Simulation summary

crystal; space group; case; theory; result
Sr2ZnN2; I4/mmm; +2% biaxial strain in the (001) plane, other dimensions held; PET-MAD-S 1.6 (machine-learned potential); lowest zone-centre optic mode frequency (negative when imaginary) 119.0 cm⁻¹
AgBa2Sb; Fm-3m; -; TPSS; lowest zone-centre optic mode frequency (negative when imaginary) 57.29 cm⁻¹
CaO2SZr; P4/mmm; -; MACE-MPA-0 (machine-learned potential); lowest zone-centre optic mode frequency (negative when imaginary) -231.4 cm⁻¹
MgO4Y2; I4/mmm; -; PBEsol; lowest zone-centre optic mode frequency (negative when imaginary) -109.1 cm⁻¹
tetragonal C2La; -; +0.8% uniaxial strain along [001]; r²SCAN; lowest zone-centre optic mode frequency (negative when imaginary) 286.7 cm⁻¹
matlockite-type ClFSr; P4/nmm; -; PBE; lowest zone-centre optic mode frequency (negative when imaginary) 104.0 cm⁻¹
BaSrZr2O6; Amm2; -; SevenNet-0+D3(BJ) (machine-learned potential); lowest zone-centre optic mode frequency (negative when imaginary) -29.44 cm⁻¹
geikielite (MgO3Ti); -; -; PBEsol; lowest zone-centre optic mode frequency (negative when imaginary) 223.7 cm⁻¹
Hf3Zr; Pmm2; -2.4% biaxial strain in the (010) plane; PET-OMat-S (machine-learned potential); lowest zone-centre optic mode frequency (negative when imaginary) 66.74 cm⁻¹
Li2O; Pn-3m; -; RPBE; lowest zone-centre optic mode frequency (negative when imaginary) -31.43 cm⁻¹
Ca2FN; P-3m1; -; PBEsol; lowest zone-centre optic mode frequency (negative when imaginary) -47.52 cm⁻¹
HfMoO6Sr; F-43m; -; PBE; "lowest zone-centre optic mode frequency (negative when imaginary) -75.55 cm⁻¹; mean clamped-ion dielectric constant 6.063"
GeHfO4; Pmn21; -; MACE-MPA-0+D3(BJ) (machine-learned potential); lowest zone-centre optic mode frequency (negative when imaginary) 90.11 cm⁻¹
GaAl5P3As3; P3m1; +2% biaxial strain in the (0001) plane; r²SCAN; "lowest zone-centre optic mode frequency (negative when imaginary) 52.77 cm⁻¹; mean clamped-ion dielectric constant 8.285; n_avg (long-wavelength limit, mean over directions) 2.878"
CdZrCSe; P3m1; +2% uniaxial strain along [0001]; SevenNet-l3i5 (machine-learned potential); lowest zone-centre optic mode frequency (negative when imaginary) 69.81 cm⁻¹
BAs; -; sheet; MACE-MPA-0+D3(BJ) (machine-learned potential); lowest zone-centre optic mode frequency (negative when imaginary) 117.5 cm⁻¹
HfZrTi2Cr8; P3m1; -; PET-OMat-S (machine-learned potential); lowest zone-centre optic mode frequency (negative when imaginary) 111.8 cm⁻¹
Fe2MnNi9; P-3m1; -; MEAM (force field); lowest zone-centre optic mode frequency (negative when imaginary) 132.5 cm⁻¹
MgO3Zr; Amm2; -; SevenNet-l3i5 (machine-learned potential); lowest zone-centre optic mode frequency (negative when imaginary) -137.6 cm⁻¹
tetragonal BaTiO3; P4mm; -; PBEsol; lowest zone-centre optic mode frequency (negative when imaginary) -115.5 cm⁻¹
I5K2Na3; I4/mmm; -; PBEsol; "lowest zone-centre optic mode frequency (negative when imaginary) 21.00 cm⁻¹; mean clamped-ion dielectric constant 3.232; n_avg (long-wavelength limit, mean over directions) 1.798; refractive index difference n_e − n_o -0.005"
ReO3-type O3W; -; -3% uniaxial strain along [110]; WC; lowest zone-centre optic mode frequency (negative when imaginary) -286.9 cm⁻¹
RbLiTa2O6; R32; -; MACE-MPA-0 (machine-learned potential); lowest zone-centre optic mode frequency (negative when imaginary) -202.7 cm⁻¹
GeO4Sn; Cmmm; +1.5% uniaxial strain along [010], other dimensions held; PBE; lowest zone-centre optic mode frequency (negative when imaginary) 123.3 cm⁻¹
hexagonal perovskite Cl3CsMg; -; -3.6% biaxial strain in the (0001) plane; PBE; "lowest zone-centre optic mode frequency (negative when imaginary) 34.24 cm⁻¹; mean clamped-ion dielectric constant 2.751"
SeTeZn2; P3m1; -; PET-OMat-S+D3(BJ) (machine-learned potential); lowest zone-centre optic mode frequency (negative when imaginary) 23.60 cm⁻¹
Ge2O5Zn; Cmcm; -; rigid-ion Morse (force field); lowest zone-centre optic mode frequency (negative when imaginary) 94.79 cm⁻¹
Ta2I; C2/m; -; PBEsol; lowest zone-centre optic mode frequency (negative when imaginary) 38.92 cm⁻¹
GeSi2Sn; P3m1; at 4 GPa; GFN1-xTB (tight binding); lowest zone-centre optic mode frequency (negative when imaginary) 26.62 cm⁻¹
Ag3LiO2; R-3m; -; MACE-MPA-0 (machine-learned potential); lowest zone-centre optic mode frequency (negative when imaginary) 58.40 cm⁻¹
NiCu4; R-3m; -; MEAM (force field); lowest zone-centre optic mode frequency (negative when imaginary) 68.52 cm⁻¹
rutile O2Sn; P42/mnm; +1.6% uniaxial strain along [001]; rigid-ion Morse (force field); lowest zone-centre optic mode frequency (negative when imaginary) 171.0 cm⁻¹